- beta-SiC, +3.6% uniaxial strain along [110], other dimensions held: DFT (PBEsol) strain energy 19.74 meV per atom, stress along the uniaxial loading direction (positive for tension) 16.39 GPa
- rhombohedral ordered Sn0.5Ge0.5Se (No. 166), -3% biaxial strain in the (11-20) plane: PET-OMat-S (machine-learned potential) strain energy 13.56 meV per atom, direction-averaged in-plane stress σip (positive for tension) -3.051 GPa
- rutile SnO2, +2% biaxial strain in the (110) plane, other dimensions held: DFT (PBEsol) strain energy 14.96 meV per atom, direction-averaged in-plane stress σip (positive for tension) 9.711 GPa
- orthorhombic Ti2CaSrO6 (No. 63), +2% biaxial strain in the (001) plane, other dimensions held: rigid-ion Morse (force field) strain energy 10.57 meV per atom, direction-averaged in-plane stress σip (positive for tension) 6.860 GPa
- Ge3Si3N8 (Imm2), +2% biaxial strain in the (001) plane, other dimensions held: DFT (PBEsol) strain energy 12.81 meV per atom, direction-averaged in-plane stress σip (positive for tension) 10.59 GPa
- zinc-blende ZnSe (No. 216), +0.5% biaxial strain in the (001) plane: DFT (PBEsol) strain energy 0.227 meV per atom, direction-averaged in-plane stress σip (positive for tension) 0.390 GPa
- trigonal ordered GaTe0.5Se0.5 (No. 164), -0.75% uniaxial strain along [1-100]: PBE+D3(BJ) strain energy 0.404 meV per atom, stress along the uniaxial loading direction (positive for tension) -0.559 GPa
- orthorhombic TiZr2HfO8 (No. 21), -3% biaxial strain in the (001) plane: PET-OMat-S (machine-learned potential) strain energy 14.36 meV per atom, direction-averaged in-plane stress σip (positive for tension) -5.605 GPa
- ThCu2Sn2 (P4/nmm), +2% biaxial strain in the (001) plane: DFT (r2SCAN) strain energy 4.771 meV per atom, direction-averaged in-plane stress σip (positive for tension) 1.930 GPa
- hexagonal La2O3 (No. 191), -2% biaxial strain in the (0001) plane: DFT (PBEsol) strain energy 10.02 meV per atom, direction-averaged in-plane stress σip (positive for tension) -3.480 GPa
- monoclinic ordered Ga0.75Al0.25As (No. 8), -1.5% biaxial strain in the (010) plane: MACE-MPA-0 (machine-learned potential) strain energy 4.536 meV per atom, direction-averaged in-plane stress σip (positive for tension) -2.075 GPa
- rhombohedral AlBiO3 (No. 160), -2.4% biaxial strain in the (0001) plane: DFT (PBEsol) strain energy 16.66 meV per atom, direction-averaged in-plane stress σip (positive for tension) -10.33 GPa